[r²SCAN] VTc2Si [Fm-3m]: density ρ = 8.67 g/cc, decomposition energy (negative if stable) = -54 meV/atom, E_coh = 6.06 eV per atom, electronic DOS g(EF) = 0.47 per eV per atom
[r²SCAN] Mn2BiSb [P63/mmc]: density ρ = 7.79 g/cc, E_coh = 2.93 eV per atom, electronic DOS g(EF) = 0.219 per eV per atom
[GGA-PBE] elpasolite Cs2KBiF6: density ρ = 4.47 g/cc, decomposition energy (negative if stable) = -34 meV/atom, E_coh = 3.84 eV per atom
[GGA-PBE] CaNi2B6 [Immm], no spin: density ρ = 4.50 g/cc, E_coh = 5.71 eV per atom, electronic DOS g(EF) = 0.30 per eV per atom